Calculated properties

According to transition-state theory on HSE06-D3(BJ)//r²SCAN+rVV10, the reaction MoCl5 → MoCl4* + Cl* at a full inhibitor layer of bis(dimethylamino)dimethylsilane (bound by SiMe2(NMe2)2 + H* → SiC4H12N* + C2H7N; 1.7 per nm²), less one molecule per cell, on amorphous HfO<sub>2</sub> with 6.7 OH/nm² (lateral cell area 1.19 nm², under 10 Pa of gas) (remark: not checked against measurements; from a constrained structure, not a true saddle; in the adsorbed product the ligand only bridges to the surface; its electronic state is in doubt; no saddle was found; one patch of a glass that a learned potential made; the product can fall back, so it assumes a further step that takes 1 s; with estimated vibrations) has a log10 of the net rate per site in s⁻¹, ignoring competing reactions (250 °C) of 4.1, a log10 of the net rate per site in s⁻¹, ignoring competing reactions (400 °C) of 3.1 and a log10 of the net rate per site in s⁻¹, ignoring competing reactions (550 °C) of 0.1.
According to rev-vdW-DF2//r²SCAN+rVV10, the reaction HfCl4 → HfCl3* + Cl* at a full inhibitor layer of 1-hexene (bound by BuCHCH2 → C6H11* + ½ H2; 2.7 per nm²), less one molecule per cell, on bare copper(111) (slab cell with a surface area of 1.48 nm²) (remark: not checked against measurements; the inhibitors move aside, over an unknown barrier) has a transition-state energy (relative to the separated reactants) of -0.97 eV, an activation barrier (from the adsorbed state) of 0.19 eV, a shift of the transition-state energy by the inhibitor (inhibited less uninhibited surface, each at its best site) of -0.34 eV and a reaction energy (from the separated reactants to the adsorbed products) of -0.97 eV.
According to r²SCAN+rVV10, Mo(C6H6)2 adsorbed on a full inhibitor layer of aniline (bound by aniline → C6H6N* + ½ H2; 2.7 per nm²) on bare tungsten(110) (slab cell with a surface area of 1.48 nm²) has a shortest distance from the molecule's H to an inhibitor's H of 2.03 Å, a height of the precursor's Mo above the undisturbed layer's top heavy atom of 1.4 Å and a net Bader charge of the adsorbed molecule of 0.04 e.
According to rev-vdW-DF2//r²SCAN+rVV10, the reaction [CH3O3S]* + Mo(CO)6 → [CH3O3S]Mo(CO)5* + CO at a full inhibitor layer of methanesulfonic acid (bound by MeSO3H → CH3SO3* + ½ H2; 5.6 per nm²), less one molecule per cell, on bare TiN(100) surface (slab cell with a surface area of 1.78 nm²) (remark: not checked against measurements) has a transition-state energy (relative to the separated reactants) of 0.77 eV, an activation barrier (from the adsorbed state) of 1.44 eV, a reaction energy (from the separated reactants to the adsorbed products) of -0.07 eV and a reaction energy (from the separated reactants to the separated products) of 0.74 eV.